Calculated properties

Compound; Symmetry; Case; Functional; Result
Ag2H2OSe; Pm, No. 6; -; DFT-PBEsol; Se-site bond distance averaged over the first neighbor shell 1.526 angstrom
Hf4S5Se3; P3m1; -; PBE+D3(BJ); atomic volume 22.6 Å³/atom
TiNbSi4; F222, No. 22; +1.5% [001] uniaxial strain, lateral dimensions fixed; DFT-PBEsol; "DOS within ~0.2 eV of EF 0.269 states/eV per atom; uniaxial stress (tension positive) 6.282 GPa"
HfNbC2; P4/mmm, No. 123; -; DFT (r2SCAN); atomic volume 11.8 Å³/atom